Calculations on TiNbMoAl2 (space group P-1, triclinic) (uniaxial strain ∥ [001]: -1%) with PET-OMAD-S (machine-learned potential) yield a strain energy per atom of 0.710 meV atom⁻¹ and an axial stress under uniaxial loading (tensile positive) of -1.426 GPa. With LC-ωPBE, we obtain for Ag2TeCl6 (space group R-3, rhombohedral) (-1% (11-20) biaxial strain) a theoretical energy band gap of 8.0 eV. With rev-vdW-DF2, we obtain for Hf3Br2Cl4 (space group P3m1, trigonal) (-1.5% (0001) biaxial strain) an atomic volume of 22 Å³ per atom. With PBEsol, we obtain for In8Ge3 (space group C2/m, monoclinic) (+3.6% biaxial strain in (001), no Poisson relaxation) a mean distance to the closest neighbouring atom of 3.086 Å, a minimum first-shell distance around In of 3.131 Å and a first-shell In bond distance (max.) of 3.610 Å. With r2SCAN+D3(BJ), we obtain for Kr (space group Im-3m, cubic) (pressurized to 1.5 GPa) an atomic volume of 38 Å³ per atom. With PBE0, we obtain for RbSbTe2 (space group R3m, rhombohedral) a theoretical energy band gap of 1.7 eV. Calculations on SO2Cl2 (space group Fdd2) with r2SCAN+D3(BJ) (remark: doubtful: it relaxed to a cell whose proportions differ from the given one's by over 8%) yield an atomic volume of 21 Å³ per atom. With r²SCAN, we obtain for Ti2Si5C7 (space group R3m, rhombohedral) (-1.5% (0001) biaxial strain) a conduction-band effective mass of 0.54 m0.